| Formula | System | Functional | Remark | Potential energy (relative to the slab at rest and the projectile far away) [eV] |
|---|---|---|---|---|
| slab of Si<sub>0.5</sub>Ge<sub>0.5</sub>(100)-(2×1) with one Cl at each end of every surface dimer | one impact of a neutral 25 eV Ar atom, incident along the normal, aimed at a point 0.1 Å from the highest Si atom, on a line that passes 0.64 Å from Cl 1.9 Å above the top and 0.10 Å from Si at the top, slab at 0 K, at the moment of the greatest force on the projectile | RPBE on r²SCAN geometries | not checked against measurements; one trajectory, not a mean | 11.70 |